Simulation summary

formula & symmetry & theory & remark & ΔHf [eV per atom] \\
\hline
TiZrBa2O6 & P4/mmm & LDA & - & -3.59 \\
Li2NaN3C3O3 & Cm & GGA-PBE & - & -1.01 \\
Zr3Ga2 & P4/mbm & GGA-PBEsol & - & -0.59 \\
Hf3SSe2Te3 & P3m1 & LDA & doubtful: it includes the strain energy of another functional's geometry & -1.11 \\
VTiO4 & P21 & GGA-PBEsol & - & -2.77 \\
ZrHf3Se8 & C2/m & rev-vdW-DF2 & - & -1.37 \\
WNbS2Se2 & P-6m2 & LDA & doubtful: it includes the strain energy of another functional's geometry & -0.90 \\
AlGa2In3P6 & C2 & r²SCAN & - & -0.46 \\
PtCoRuMoSi8 & P2/m & GGA-PBE & - & -0.25 \\
stage-1 LiC6 & - & SevenNet-0 (machine-learned potential) & - & -0.11 \\
In3Ga2P3SbAs & Pm & PET-MAD-S 1.6 (machine-learned potential) & - & -0.33 \\
Al3In5Ga2As10 & Pm & PET-OMAD-S+D3(BJ) (machine-learned potential) & - & -0.21 \\